Calculated properties

AlGa2BN4 [No. 25] by r2SCAN+D4 -> mh* (harmonic average over directions) 1.486 m0
ordered In0.25Al0.75Sb0.5As0.5 [No. 38] by PBE+D4 -> mh* (harmonic average over directions) 0.119 m0, arithmetic mean of the Voigt and Reuss shear moduli 30.95 GPa, Hill-averaged Young's modulus 78.85 GPa, VRH Poisson's ratio 0.274, theoretical Vickers hardness (Hv, empirical model) 4.673 GPa